DFT results

compound, symmetry, case, functional, remark, result
intermetallic SrHg2Mg2, "I4/mmm, no. 139", -, MACE-MPA-0 (machine-learned potential), -, softest optical mode frequency at q = 0 (negative if unstable) 48.24 1/cm
CsCdAs, C2/m, -, DFT (r2SCAN), -, softest optical mode frequency at q = 0 (negative if unstable) 25.94 1/cm
gallium aluminum phosphide GaAl4P5, "I-4, no. 82", -, DFT (PBEsol), -, softest optical mode frequency at q = 0 (negative if unstable) 131.6 1/cm; mean high-frequency relative permittivity 8.730; average κL at room temperature 35.63 W/(m K); lattice thermal conductivity perpendicular to the c axis at room temperature 35.96 W/(m K); κL along the c axis at room temperature 34.96 W/(m K); average κL at room temperature (isotopically pure) 36.30 W/(m K)
HfWCS, P-6m2, -, DFT (PBEsol), -, softest optical mode frequency at q = 0 (negative if unstable) 58.43 1/cm
rubidium gold chloride Rb2AuCl, "Cmcm, no. 63", -, DFT (PBEsol), -, softest optical mode frequency at q = 0 (negative if unstable) 23.48 1/cm
intermetallic Mg6ZnGa, "Pm-3, no. 200", -, PET-OMAD-S (machine-learned potential), -, softest optical mode frequency at q = 0 (negative if unstable) 79.66 1/cm
baddeleyite-type NbNO, "P2_1/c, no. 14", +1.5% equibiaxial strain in (010), r2SCAN+D3(BJ), -, softest optical mode frequency at q = 0 (negative if unstable) 153.4 1/cm; mean high-frequency relative permittivity 9.329; direction-averaged n(0) 3.054
Hf2PdSi2, Immm, at 1.5 GPa, hybrid DFT (HSE06), -, softest optical mode frequency at q = 0 (negative if unstable) 123.3 1/cm
tin carbide Sn3C, "P-3m1, no. 164", -, DFT (r2SCAN), -, softest optical mode frequency at q = 0 (negative if unstable) -29.57 1/cm
Mo2GeSi3, "P4/nmm, no. 129", -, PET-OMAD-S (machine-learned potential), -, softest optical mode frequency at q = 0 (negative if unstable) 157.5 1/cm
intermetallic LaAuCuGa, "R3m, no. 160", -, DFT (PBEsol), -, softest optical mode frequency at q = 0 (negative if unstable) 79.11 1/cm; e-ph resistivity at room temperature (I ∥ ab) 45.27 μΩ·cm; e-ph resistivity at room temperature (I ∥ c) 161.1 μΩ·cm; λep 1.022; electron mean free path at room temperature 3.256 nm
zirconium titanium telluride Zr3Ti3Te4, "Amm2, no. 38", +2% [100] uniaxial strain, rVV10, -, softest optical mode frequency at q = 0 (negative if unstable) 57.24 1/cm
Ca2BiSbO6, "R-3, no. 148", -, DFT (r2SCAN), -, softest optical mode frequency at q = 0 (negative if unstable) 123.2 1/cm
AgH4MoNO4, "I-4, no. 82", -, r2SCAN+D3(BJ), -, softest optical mode frequency at q = 0 (negative if unstable) -182.6 1/cm
indium gallium selenide InGa2Se2, "Cm, no. 8", fixed InGa2Te2 cell, PET-OMat-S (machine-learned potential), -, softest optical mode frequency at q = 0 (negative if unstable) 13.59 1/cm
Hf5Pd, P4/mmm, -, hybrid DFT (HSE06), -, softest optical mode frequency at q = 0 (negative if unstable) 53.50 1/cm
intermetallic BaSrBi10, "C2/m, no. 12", -, DFT (r2SCAN), doubtful: it relaxed to a cell whose proportions differ from the given one's by over 8%, softest optical mode frequency at q = 0 (negative if unstable) 21.58 1/cm
BaIrSnO6, P312, on the lattice of BaIrGeO6, DFT (r2SCAN), -, softest optical mode frequency at q = 0 (negative if unstable) 92.12 1/cm
indium chromium oxide InCrO2, "R-3m, no. 166", +1% equibiaxial strain in (11-20), DFT (PBEsol), -, softest optical mode frequency at q = 0 (negative if unstable) 60.03 1/cm
VMnIn, I4mm, -, DFT (PBEsol), -, softest optical mode frequency at q = 0 (negative if unstable) 154.6 1/cm
barium magnesium sulfide BaMgS2, "Cmcm, no. 63", -, DFT (PBEsol), -, softest optical mode frequency at q = 0 (negative if unstable) -48.14 1/cm; mean high-frequency relative permittivity 4.964; direction-averaged n(0) 2.228
lead cadmium selenide Pb3CdSe4, "C2/m, no. 12", -, PET-OMAD-S (machine-learned potential), -, softest optical mode frequency at q = 0 (negative if unstable) 44.98 1/cm
rubidium cadmium antimonide RbCdSb, "P6_3/mmc, no. 194", -, MACE-MPA-0+D3(BJ) (machine-learned potential), -, softest optical mode frequency at q = 0 (negative if unstable) 34.08 1/cm
PtZrSe3Te, "P3m1, no. 156", fixed HfZrSe3Te cell, r2SCAN+rVV10, -, softest optical mode frequency at q = 0 (negative if unstable) 14.95 1/cm